Calculated properties

crystal & functional & remark & E$_{TS}$ − E$_{IS}$, with the adsorbed reactant as initial state [eV] & energy of the activated complex relative to the reactant in the gas phase [eV] \\
\hline
H atom transfer from adsorbed SiHCl$_3$ to the Si-terminated NiSi$_2$(111) surface, leaving SiCl$_3$* & rev-vdW-DF2 & this method missed its lab check & 0.51 & 0.12 \\